Calculated properties

PBEsol with a finer k-mesh on r2SCAN+rVV10 geometries run on ferroelectric Pca2_1 Hf0.5Zr0.5O2(001) film sandwiched between Ti-terminated TiN(111) electrodes under short-circuit conditions, 8 cation planes thick, ordered alloy, rock-salt TiN strained to fit the film, abrupt single-domain model, polarization counted from cubic fluorite, with Sc in place of all the outermost cations and 1/2 O removed for each outermost cation at its top interface (remark: not checked against measurements) finished: energy difference between the polarities (polarized up minus down) = -0.49 J/m²